Computed values

cubic thallium calcium bromide (TlCaBr3) in Pm-3m (constrained to the CsCaBr3 lattice) was studied in LDA, where its harmonic average of the effective mass of holes over crystal directions equals 1.474 mₑ. Within r²SCAN, argutite (GeO2) (ε_biax = +1% in the (100) plane) is found to have a harmonic average of the effective mass of holes over crystal directions of 1.323 mₑ, a strain energy of 2.314 meV per atom and a ⟨σ∥⟩ (tension positive) of 4.404 GPa. Within r²SCAN, tetragonal ordered SrZr0.5Ti0.5O3 in P4/mmm (remark: doubtful) is found to have a harmonic average of the effective mass of holes over crystal directions of 1.318 mₑ. orthorhombic scandium niobium oxide (ScNbO4) in Cmmm (ε_biax = +2.4% in the (010) plane) was studied in r²SCAN, where its harmonic average of the effective mass of holes over crystal directions equals 2.075 mₑ. Within r2SCAN+rVV10, orthorhombic ordered W0.5Mo0.5O3 in Pmn21 is found to have a harmonic average of the effective mass of holes over crystal directions of 1.749 mₑ. cubic SiO2 in P213 (uniaxial [110] strain of +2.4%, laterally clamped) was studied in GGA-PBEsol, where its harmonic average of the effective mass of holes over crystal directions equals 1.633 mₑ, its strain energy equals -0.929 meV per atom and its uniaxial stress (tension positive) equals 1.244 GPa. cubic ScK3F6 in Fm-3m was studied in GGA-PBEsol (remark: doubtful), where its harmonic average of the effective mass of holes over crystal directions equals 5.333 mₑ. trigonal ZrSiC2 in P3m1 (ε_biax = +0.8% in the (0001) plane) was studied in LDA, where its harmonic average of the effective mass of holes over crystal directions equals 1.220 mₑ. cubic strontium gallium vanadium oxide (Sr2GaVO6) in Fm-3m was studied in GGA-PBE (remark: doubtful), where its harmonic average of the effective mass of holes over crystal directions equals 1.151 mₑ. monoclinic zinc tin sulfide (Zn4SnS6) in Cc was studied in GGA-PBE, where its harmonic average of the effective mass of holes over crystal directions equals 0.500 mₑ. Within AM05, trigonal AlGa2PAs2 in P3m1 (ε_biax = +0.75% in the (11-20) plane) is found to have a harmonic average of the effective mass of holes over crystal directions of 0.145 mₑ. Within TPSS, KYTi2O6 in P4/mmm is found to have a harmonic average of the effective mass of holes over crystal directions of 1.381 mₑ. monoclinic Cd2ZnMg3S3Se3 in Cm (uniaxially strained by +1.5% along [010]) was studied in GGA-PBE, where its harmonic average of the effective mass of holes over crystal directions equals 0.414 mₑ, its strain energy equals 0.842 meV per atom and its uniaxial stress (tension positive) equals 0.770 GPa. Within TPSS, cubic double perovskite Sr2MgTeO6 (remark: doubtful) is found to have a harmonic average of the effective mass of holes over crystal directions of 1.091 mₑ. A free-standing 2D crystal of BiSrS2F was studied in LDA, where its harmonic average of the effective mass of holes over crystal directions equals 0.089 mₑ. trigonal silver copper bromide (AgCuBr2) in P3m1 (ε_biax = +1.5% in the (0001) plane) was studied in optB88-vdW, where its harmonic average of the effective mass of holes over crystal directions equals 0.707 mₑ. Within GGA-PBE, NaScHf2O6 in Pmm2 (on the lattice of NaLuHf2O6) (remark: doubtful) is found to have a harmonic average of the effective mass of holes over crystal directions of 1.774 mₑ. trigonal scandium copper indium oxide (ScCu2InO4) in P-3m1 was studied in GGA-PBEsol (remark: doubtful), where its harmonic average of the effective mass of holes over crystal directions equals 2.025 mₑ. Within GGA-PBE, a sheet of NiI2 is found to have a harmonic average of the effective mass of holes over crystal directions of 0.533 mₑ and a largest on-site spin moment of 1.267 μB. monoclinic LuYSi2O7 in C2 (ε_biax = -1.5% in the (001) plane) was studied in GGA-PBE, where its harmonic average of the effective mass of holes over crystal directions equals 2.801 mₑ, its strain energy equals 4.167 meV per atom and its ⟨σ∥⟩ (tension positive) equals -3.275 GPa. Within GGA-PBE, KO3Cl in Pnma (+6.75% shear strain between [001] and [100]) (remark: doubtful) is found to have a harmonic average of the effective mass of holes over crystal directions of 6.564 mₑ. tetragonal LaSi2TaO8 in I-4 was studied in GGA-PBE, where its harmonic average of the effective mass of holes over crystal directions equals 1.270 mₑ. Within PBE+D3(BJ), orthorhombic ordered Cd0.5Zn1.5SnO3 in Pmm2 is found to have a harmonic average of the effective mass of holes over crystal directions of 0.621 mₑ. rhombohedral aluminum sulfide (Al2S3) in R-3c was studied in GGA-PBE, where its harmonic average of the effective mass of holes over crystal directions equals 0.722 mₑ. tetragonal ordered PbMo0.5W0.5O4 in I-4 (uniaxially strained by -3% along [110]) was studied in GGA-PBE (remark: doubtful), where its harmonic average of the effective mass of holes over crystal directions equals 1.433 mₑ. monoclinic ordered MoSeTe0.25S0.75 in Cm (uniaxially strained by +1% along [100]) was studied in GFN1-xTB (tight binding) (remark: doubtful), where its harmonic average of the effective mass of holes over crystal directions equals 1.668 mₑ. Within GLLB-SC, tetragonal intermetallic OsGa3 in P42/mnm is found to have a harmonic average of the effective mass of holes over crystal directions of 0.369 mₑ. Within GGA-PBEsol, Zr2La2O7 pyrochlore (uniaxially strained by +1% along [111]) (remark: doubtful) is found to have a harmonic average of the effective mass of holes over crystal directions of 0.803 mₑ. Within rSCAN, pyrochlore Sc2Si2O7 in Fd-3m (at 6 GPa) is found to have a harmonic average of the effective mass of holes over crystal directions of 1.395 mₑ. Within PBEsol+D3(BJ)+SOC, trigonal ZnSiN2 in P3m1 is found to have a harmonic average of the effective mass of holes over crystal directions of 0.636 mₑ. Within GGA-PBE, double perovskite Cs2AgAsCl6 in Fm-3m is found to have a harmonic average of the effective mass of holes over crystal directions of 0.447 mₑ, a GH of 9.27 GPa, a Hill-averaged Young's modulus of 24.79 GPa, a c11 of 35.62 GPa and a c12 of 20.35 GPa. A free-standing 2D crystal of As2S3 was studied in GGA-PBEsol, where its harmonic average of the effective mass of holes over crystal directions equals 0.623 mₑ.